DFT results

When Sr2Cu4AlGe3 (strontium copper aluminum germanide) (space group P-4m2) is calculated with r2SCAN meta-GGA, the average partial charge on strontium by Bader partitioning is 1.36 e, the average partial charge on copper by Bader partitioning is -0.52 e, the average partial charge on aluminum by Bader partitioning is 1.10 e and the average partial charge on germanium by Bader partitioning is -0.58 e.

When the Cr-Pt-Ga compound CrPt6Ga (space group P4/mmm) is calculated with r2SCAN meta-GGA, the average partial charge on chromium by Bader partitioning is 1.20 e, the average partial charge on platinum by Bader partitioning is -0.36 e and the average partial charge on gallium by Bader partitioning is 0.99 e.

We ran r2SCAN meta-GGA on ordered CuBSe1.5S0.5 (space group C2) and found that its average partial charge on copper by Bader partitioning is 0.44 e, its average partial charge on boron by Bader partitioning is 0.99 e, its average partial charge on selenium by Bader partitioning is -0.60 e and its average partial charge on sulfur by Bader partitioning is -1.07 e.

When LaSbO4 (space group I41/a) is calculated with r2SCAN meta-GGA, the average partial charge on lanthanum by Bader partitioning is 2.27 e, the average partial charge on antimony by Bader partitioning is 2.91 e and the average partial charge on oxygen by Bader partitioning is -1.30 e.

We ran r2SCAN meta-GGA on Pd6Ga2Sb (palladium gallium antimonide) (space group P-62m) and found that its average partial charge on palladium by Bader partitioning is -0.30 e, its average partial charge on gallium by Bader partitioning is 0.60 e and its average partial charge on antimony by Bader partitioning is 0.61 e.

When MgHg2CdTe4 (space group I-42m) is calculated with r2SCAN+rVV10, the average partial charge on magnesium by Bader partitioning is 1.60 e, the average partial charge on mercury by Bader partitioning is 0.19 e, the average partial charge on cadmium by Bader partitioning is 0.60 e and the average partial charge on tellurium by Bader partitioning is -0.64 e.

We ran r2SCAN+rVV10 on Rb3ScU2Se6 (rubidium scandium uranium selenide) (space group C2/m) and found that its average partial charge on rubidium by Bader partitioning is 0.78 e, its average partial charge on scandium by Bader partitioning is 1.80 e, its average partial charge on uranium by Bader partitioning is 1.84 e and its average partial charge on selenium by Bader partitioning is -1.31 e.

We ran r2SCAN meta-GGA on AlPO4 (space group C2/c) and found that its average partial charge on aluminum by Bader partitioning is 2.61 e, its average partial charge on phosphorus by Bader partitioning is 3.95 e and its average partial charge on oxygen by Bader partitioning is -1.64 e.

We ran r2SCAN meta-GGA on Np2AsH2Se (space group P-3m1) and found that its average partial charge on neptunium by Bader partitioning is 1.76 e, its average partial charge on arsenic by Bader partitioning is -1.26 e, its average partial charge on hydrogen by Bader partitioning is -0.57 e and its average partial charge on selenium by Bader partitioning is -1.12 e.

We ran r2SCAN+rVV10 on C13H14CoN2O8S2 (space group P-1) and found that its average partial charge on nitrogen by Bader partitioning is -1.34 e, its average partial charge on hydrogen by Bader partitioning is 0.26 e, its average partial charge on cobalt by Bader partitioning is 1.44 e, its average partial charge on carbon by Bader partitioning is 0.13 e, its average partial charge on oxygen by Bader partitioning is -1.37 e and its average partial charge on sulfur by Bader partitioning is 3.42 e.

When the V-W-Mn compound V6WMn2 (space group C2/m) is calculated with r2SCAN meta-GGA, the average partial charge on vanadium by Bader partitioning is 0.37 e, the average partial charge on tungsten by Bader partitioning is -0.65 e and the average partial charge on manganese by Bader partitioning is -0.78 e.

When Sc11Sb3O24 (space group P1) is calculated with r2SCAN meta-GGA, the average partial charge on scandium by Bader partitioning is 2.12 e, the average partial charge on antimony by Bader partitioning is 3.07 e and the average partial charge on oxygen by Bader partitioning is -1.36 e.

When the Yb-Pt compound YbPt (space group Pnma) is calculated with r2SCAN meta-GGA, the average partial charge on ytterbium by Bader partitioning is 1.49 e and the average partial charge on platinum by Bader partitioning is -1.49 e.

We ran r2SCAN meta-GGA on NiPt2Cu4 (space group P1) and found that its average partial charge on nickel by Bader partitioning is 0.19 e, its average partial charge on platinum by Bader partitioning is -0.50 e and its average partial charge on copper by Bader partitioning is 0.20 e.

We ran r2SCAN+U on CaCuO2 (calcium copper oxide) (space group Cmmm) and found that its average partial charge on calcium by Bader partitioning is 1.54 e, its average partial charge on copper by Bader partitioning is 1.05 e and its average partial charge on oxygen by Bader partitioning is -1.30 e.

When Sc7Cu2Te2 (scandium copper telluride) (space group Imm2) is calculated with r2SCAN meta-GGA, the average partial charge on scandium by Bader partitioning is 1.27 e, the average partial charge on copper by Bader partitioning is -2.71 e and the average partial charge on tellurium by Bader partitioning is -1.72 e.

When Ba4ZrAs4 (barium zirconium arsenide) (space group P42/nmc) is calculated with r2SCAN+rVV10, the average partial charge on barium by Bader partitioning is 1.33 e, the average partial charge on zirconium by Bader partitioning is 1.56 e and the average partial charge on arsenic by Bader partitioning is -1.72 e.

When V2AlSb3 (vanadium aluminum antimonide) (space group P-4m2) is calculated with r2SCAN meta-GGA, the average partial charge on vanadium by Bader partitioning is 0.74 e, the average partial charge on aluminum by Bader partitioning is 1.14 e and the average partial charge on antimony by Bader partitioning is -0.87 e.

We ran r2SCAN+U on In2AlMoO6 (indium aluminum molybdenum oxide) (space group R3) and found that its average partial charge on indium by Bader partitioning is 1.95 e, its average partial charge on aluminum by Bader partitioning is 2.59 e, its average partial charge on molybdenum by Bader partitioning is 1.94 e and its average partial charge on oxygen by Bader partitioning is -1.40 e.

We ran r2SCAN meta-GGA on the Ni-Ag-Sn compound NiAgSn2 (space group P-3m1) and found that its average partial charge on nickel by Bader partitioning is -0.45 e, its average partial charge on silver by Bader partitioning is -0.26 e and its average partial charge on tin by Bader partitioning is 0.36 e.

We ran r2SCAN meta-GGA on the Mg-Co-Sn compound MgCo4Sn6 (space group I-42m) and found that its average partial charge on magnesium by Bader partitioning is 1.57 e, its average partial charge on cobalt by Bader partitioning is -0.56 e and its average partial charge on tin by Bader partitioning is 0.11 e.

We ran r2SCAN meta-GGA on BaRhNbO6 (barium rhodium niobium oxide) (space group C2) and found that its average partial charge on barium by Bader partitioning is 1.70 e, its average partial charge on rhodium by Bader partitioning is 1.82 e, its average partial charge on niobium by Bader partitioning is 2.81 e and its average partial charge on oxygen by Bader partitioning is -1.06 e.

When RbKAgAs (space group P21/m) is calculated with r2SCAN+rVV10, the average partial charge on rubidium by Bader partitioning is 0.72 e, the average partial charge on potassium by Bader partitioning is 0.75 e, the average partial charge on silver by Bader partitioning is -0.25 e and the average partial charge on arsenic by Bader partitioning is -1.22 e.

We ran r2SCAN meta-GGA on BaPdIn2Ge (space group I4mm) and found that its average partial charge on barium by Bader partitioning is 1.26 e, its average partial charge on palladium by Bader partitioning is -0.89 e, its average partial charge on indium by Bader partitioning is 0.19 e and its average partial charge on germanium by Bader partitioning is -0.75 e.

We ran r2SCAN meta-GGA on Ba2Ag2SeSF2 (space group P4mm) and found that its average partial charge on silver by Bader partitioning is 0.28 e, its average partial charge on barium by Bader partitioning is 1.60 e, its average partial charge on selenium by Bader partitioning is -0.98 e, its average partial charge on sulfur by Bader partitioning is -1.06 e and its average partial charge on fluorine by Bader partitioning is -0.85 e.

We ran r2SCAN meta-GGA on the Y-Co-Sn compound YCoSn3 (space group Cmmm) and found that its average partial charge on yttrium by Bader partitioning is 1.66 e, its average partial charge on cobalt by Bader partitioning is -0.68 e and its average partial charge on tin by Bader partitioning is -0.32 e.

We ran r2SCAN meta-GGA on Ca3PuS4 (calcium plutonium sulfide) (space group P4/mmm) and found that its average partial charge on calcium by Bader partitioning is 1.50 e, its average partial charge on plutonium by Bader partitioning is 1.52 e and its average partial charge on sulfur by Bader partitioning is -1.51 e.

When ScCoGe (scandium cobalt germanide) (space group P4/nmm) is calculated with r2SCAN meta-GGA, the average partial charge on scandium by Bader partitioning is 1.54 e, the average partial charge on cobalt by Bader partitioning is -0.42 e and the average partial charge on germanium by Bader partitioning is -1.12 e.

We ran r2SCAN meta-GGA on Ru3Sn2S2 (ruthenium tin sulfide) (space group R-3m) and found that its average partial charge on ruthenium by Bader partitioning is -0.04 e, its average partial charge on tin by Bader partitioning is 0.74 e and its average partial charge on sulfur by Bader partitioning is -0.68 e.

We ran r2SCAN meta-GGA on AgV2F11 (space group I4/mcm) and found that its average partial charge on silver by Bader partitioning is 0.96 e, its average partial charge on vanadium by Bader partitioning is 2.62 e and its average partial charge on fluorine by Bader partitioning is -0.56 e.

We ran r2SCAN meta-GGA on the Cr-Mn-Pd-Ga compound CrMnPd4Ga2 (space group P4/mmm) and found that its average partial charge on chromium by Bader partitioning is 0.88 e, its average partial charge on manganese by Bader partitioning is 0.89 e, its average partial charge on palladium by Bader partitioning is -0.63 e and its average partial charge on gallium by Bader partitioning is 0.38 e.

We ran r2SCAN meta-GGA on the W-Cr-Mn compound WCrMn (space group Imma) and found that its average partial charge on tungsten by Bader partitioning is 0.03 e, its average partial charge on chromium by Bader partitioning is 0.15 e and its average partial charge on manganese by Bader partitioning is -0.18 e.